Calculated properties

1. Sc4Pd4SnPb (space group P4/mbm): MACE-MPA-0 (machine-learned potential) B_0 86 GPa
2. Li2TiI6 (space group P-31m): PET-OMAD-S+D3(BJ) (machine-learned potential) B_0 23 GPa
3. Cd3Lu4Ga (space group P4/mmm): PET-OMAD-S (machine-learned potential) B_0 69 GPa
4. TaCo (space group Cmcm): r2SCAN B_0 248 GPa
5. MgCdZn2Se4 (space group I-42m): r2SCAN B_0 58 GPa
6. Sr2Hg2InGa5 (space group C2): r2SCAN B_0 51 GPa
7. ScHf2As (space group Cmcm): PBEsol B_0 112 GPa
8. RbCrSe2 (space group R-3m): PET-OMat-S (machine-learned potential) B_0 44 GPa